DFT results

Within r²SCAN+rVV10, BaPb$_6$Ti$_7$O$_{21}$ (P4mm, #99) is found to have an average volume per atom of 13 Å^3/atom.
ordered PdTe$_{0.5}$Se$_{1.5}$ (P1, #1) was studied in r2SCAN meta-GGA, where its average volume per atom equals 25 Å^3/atom.
Within r²SCAN+rVV10, ordered Cs$_{0.5}$Na$_{0.5}$LaO$_2$ (P-1, #2) is found to have a modulus of rigidity (G) of 28 GPa and an elastic modulus (E) of 73 GPa.
Within r²SCAN+D4, P$_5$N$_4$Cl$_{11}$ (P1, #1) is found to have an average volume per atom of 25 Å^3/atom.